Computed values

InBN$_{2}$ (No. 8)
functional: GGA-PBEsol
lattice parameter a: 6.513 Å
unit-cell edge length b: 2.791 Å
c: 5.331 Å
mass density: 5.506 g/cm^3
avg. NN distance r$_{NN}$: 1.646 Å
mean In–neighbor distance (4 nearest neighbors): 2.116 Å

NbPt$_{2}$ (010) (No. 71), 4.0 Å film
functional: GGA-PBE
density of states N(E) averaged over approximately E$_{F}$ ± 0.2 eV: 0.721 states/eV per atom

PbI$_{2}$ (No. 186), neutral missing I atom (v$_\text{I}$) (site 3 of 4), 36-atom cell
functional: PBE+D3(BJ)
remark: doubtful: the moment doesn't fit the electron count, so bands are partly filled on this k-mesh
net spin magnetisation per cell: 0.571 μ_B
maximum local spin moment: 0.059 μ_B

Ti$_{2}$ZrCN$_{2}$ (No. 107), neutral missing Ti atom (v$_\text{Ti}$) (next to 4 C and 2 N), 30-atom cell
functional: r²SCAN
density of states N(E) averaged over approximately E$_{F}$ ± 0.4 eV: 0.260 states/eV per atom

BeZnO2 (P3m1), (11-20) surface, 5.9 Å film
functional: GGA-PBE
conduction band minimum below the vacuum level: 3.57 eV

LaYNb$_{2}$O$_{8}$ (No. 5), neutral Y-on-Nb antisite (Y$_\text{Nb}$) (site 1 of 2), 24-atom cell
functional: GGA-PBEsol
mean outward NN displacement Δr around the defect: 0.274 Å
largest host-atom relaxation distance: 0.341 Å

TiMoN2 (P-3m1), B substituting for N, 1 in 18
functional: GGA-PBEsol
density of states N(E) averaged over approximately E$_{F}$ ± 0.4 eV: 0.433 states/eV per atom

InAl2As3 (Imm2), (010) surface, 6.2 Å film
functional: SCAN
remark: doubtful: it includes the strain energy of another functional's geometry
E$_{surf}$: 0.88 J/m2

Ba$_{2}$PCl (11-20) (No. 166), 4.6 Å film
functional: GGA-PBEsol
remark: doubtful: it includes the strain energy of another functional's geometry
E$_{surf}$: 0.52 J/m2

Fe$_{8}$CN (No. 225)
functional: MACE-MPA-0 (machine-learned potential)
volume: 10.7 Å³/atom

galena (PbS) (No. 225)
functional: HSE
computed minimum direct band gap: 0.745 eV
experiment: smallest direct gap 0.41 eV (rocksalt, 300 K)

Zn$_{4}$SeS$_{3}$ (No. 215)
functional: PBEsol+D3(BJ)
computed E$_{g}$: 2.08 eV

Ga3SbAs2 (P3m1), neutral Sb vacancy (site 1 of 2), 48-atom cell
functional: DFT-LDA
remark: doubtful: the moment doesn't fit the electron count, so bands are partly filled on this k-mesh
net spin magnetisation per cell: 0.555 μ_B
maximum local spin moment: 0.049 μ_B

PbRu$_{3}$O$_{8}$ (No. 65), neutral O self-interstitial (O$_\text{i}$), 24-atom cell, from the pure elements
functional: GGA-PBE
formation energy: 1.59 eV

YSc2InN4 (I-4m2), Se substituting for N (next to 1 In, 3 Sc and 2 Y), 1 in 16
functional: GGA-PBE
substitution energy E$_{sub}$: 2.58 eV

orthorhombic SnSe (No. 62)
functional: rev-vdW-DF2
computed E$_{g}$: 0.53 eV
experiment: band gap 0.9 eV (orthorhombic)